Calculations on the (110) surface of Fe-Co-Cu compound Fe2CoCu (Pmmm) (8.0 Å film) with SevenNet-0 (machine-learned potential) yield a surface energy σ of 1.60 J m⁻².
With PBEsol, we obtain for the (001) surface of TiSe (titanium selenide) (Pnma) (6.2 Å film) a surface energy σ of 1.02 J m⁻².
With PET-MAD-S 1.6 (machine-learned potential), we obtain for the (010) surface of C54 TiSi2 (Fddd) (10.3 Å film) a surface energy σ of 2.03 J m⁻².
Calculations on the (100) surface of Nb-Ni compound NbNi3 (Pmmn) (8.4 Å film) with PBEsol yield a surface energy σ of 2.49 J m⁻².
Calculations on the (110) surface of Co2GaAl (P4/mmm) (4.1 Å film) with SevenNet-l3i5 (machine-learned potential) yield a surface energy σ of 1.57 J m⁻².
With PBEsol, we obtain for the (010) surface of Ti-Al compound TiAl2 (Cmmm) (12.1 Å film) a surface energy σ of 1.74 J m⁻².
Calculations on ZrSi2-type HfSi2(001) surface (5.5 Å film) with PBE (remark: doubtful: it includes the strain energy of another functional's geometry) yield a surface energy σ of 1.69 J m⁻².
Calculations on Ge2PbSi(11-20) surface (P3m1) (6.3 Å film) with r2SCAN+SOC (remark: doubtful: it includes the strain energy of another functional's geometry) yield a surface energy σ of 0.64 J m⁻².
Calculations on anatase HfO2(001) surface (13.1 Å film) with SevenNet-0 (machine-learned potential) yield a surface energy σ of 1.26 J m⁻².
With PBE, we obtain for the (100) surface of Hf-W-Ni compound HfWNi4 (C2/m) (3.9 Å film) (remark: doubtful: it includes the strain energy of another functional's geometry) a surface energy σ of 2.62 J m⁻².
With RPBE, we obtain for the (11-20) surface of Ga2Te3 (gallium telluride) (R-3m) (8.1 Å film) (remark: doubtful: it includes the strain energy of another functional's geometry) a surface energy σ of -0.21 J m⁻².
Calculations on the (100) surface of Ta-Nb compound Ta5Nb (P2/m) (8.5 Å film) with PET-OMAD-S (machine-learned potential) yield a surface energy σ of 2.73 J m⁻².
With LDA, we obtain for GeLi2O6W(11-20) surface (R-3) (10.1 Å film) (remark: doubtful: it includes the strain energy of another functional's geometry) a surface energy σ of 1.49 J m⁻².
Calculations on the (001) surface of MoCo2B4 (molybdenum cobalt boride) (Immm) (18.6 Å film) with PBE yield a surface energy σ of 2.33 J m⁻².
Calculations on the (100) surface of AlGa2P3 (aluminum gallium phosphide) (Cmc21) (17.5 Å film) with MACE-MPA-0 (machine-learned potential) yield a surface energy σ of 0.64 J m⁻².
Calculations on the (10-10) surface of HfTa2C3 (hafnium tantalum carbide) (P-3m1) (11.0 Å film) with PBEsol yield a surface energy σ of 4.08 J m⁻².
With rigid-ion Morse (force field), we obtain for O4SiZn2-II(110) surface (12.4 Å film) a surface energy σ of 1.41 J m⁻².
Calculations on the (001) surface of AlTaO4 (P2/c) (7.4 Å film) with MACE-MPA-0+D3(BJ) (machine-learned potential) yield a surface energy σ of 1.67 J m⁻².
With PBE, we obtain for the (100) surface of HfNiSi2 (hafnium nickel silicide) (Pmn21) (5.7 Å film) (remark: doubtful: it includes the strain energy of another functional's geometry) a surface energy σ of 1.37 J m⁻².
With LDA, we obtain for AsGaIn2P2(010) surface (Cc) (6.2 Å film) (remark: doubtful: it includes the strain energy of another functional's geometry) a surface energy σ of 0.83 J m⁻².
Calculations on the (110) surface of Cu (Fm-3m) (6.3 Å film) with SevenNet-0 (machine-learned potential) yield a surface energy σ of 1.58 J m⁻². As measured, Cu (Fm-3m) has a mean surface energy of 1.72 J/m² (solid at melting point).
With PBE, we obtain for WC-type NNb(11-20) surface (11.8 Å film) a surface energy σ of 2.86 J m⁻².
With rev-vdW-DF2, we obtain for the (111) surface of NiSi2 (Fm-3m) (9.3 Å film) (remark: doubtful: it includes the strain energy of another functional's geometry) a surface energy σ of 1.24 J m⁻².
Calculations on the (100) surface of Na4PdPtAs4 (sodium palladium platinum arsenide) (C2/m) (13.6 Å film) with MACE-MPA-0 (machine-learned potential) yield a surface energy σ of 0.27 J m⁻².